{"formula": "interstitial O near the interface of SiO2 on Si0.75Ge0.25(001) strained to Si", "case": "2.4 Å into the amorphous SiO2 from interface 1, bonded to 2 Si at charge 0, bonded to 2 Si at charge -2", "xc": "DFT-r2SCAN", "remark": "one site in one model; one charge is only metastable; the defect moves or rebonds away from this site; its depth differs with its charge; the same calculation in HSE06 missed its lab check", "ε(0/-1) − E_VBM, Si0.75Ge0.25 [eV]": -0.27}